At the PBEsol level, a (112̄0)-cut slab of HfZrBiSb (thickness ≈ 10 Å, As substituted for the outermost Bi) shows a density of states within about 0.2 eV of the Fermi level of 0.715 states/eV per atom.